{"compound": "Sc7SnN7", "space_group": "P4/mmm", "method": "PBEsol", "total magnetic moment per atom [Bohr magnetons per atom]": 0.0}
{"compound": "AgAuSe", "space_group": "C2/m", "method": "r2SCAN", "calculated energy band gap [eV]": 0.5}
{"compound": "CsPaSc2As2Te2", "space_group": "R-3m", "method": "r2SCAN", "crystallographic density Dx [g/cc]": 6.23, "decomposition energy ΔEd (compound minus competing phases) [meV atom⁻¹]": 52, "atomization energy per atom [eV per atom]": 4.56, "electronic DOS g(EF) [per eV per atom]": 0.34}
{"compound": "NaBa2BiSe", "space_group": "P63/mmc", "method": "r2SCAN", "formation energy [eV per atom]": -1.5}
{"compound": "BaSnAs2", "space_group": "I-42d", "system": "(111)-oriented surface", "method": "r²SCAN+rVV10", "γ_surf [J m⁻²]": 0.7}
{"compound": "Ba2Pt3Ge3", "space_group": "P63/mcm", "system": "(11-23)-oriented surface", "method": "r²SCAN+rVV10", "γ_surf [J m⁻²]": 0.7}
{"compound": "β-Si3N4", "method": "r²SCAN+rVV10", "total magnetic moment per atom [Bohr magnetons per atom]": 0.0}
{"compound": "LaYSi2B2O10", "space_group": "Pc", "method": "HSE06", "calculated energy band gap [eV]": 7.2}